DFT results

Compound	Symmetry	Case	Theory	Remark	Calculated band gap [eV]
Pb3MgO4	P4/mmm	-	HSE03	doubtful: the step to a band edge, which was taken from another method's bands, may not hold here	0.0
TiSnS3Se	P3m1, trigonal	-4.5% biaxial strain parallel to (0001), zero out-of-plane strain	DFT (r2SCAN)	-	0.0